Computed values

Compound & Space group & System & Theory & Enthalpy difference with respect to wurtzite [meV/atom] \\
\hline
AlN & P-6m2 & at 3 GPa & DFT (PBE) & 788.5 \\
NiAs-type MgTe & P63/mmc & at 3 GPa & PBE+D3 & -128.1 \\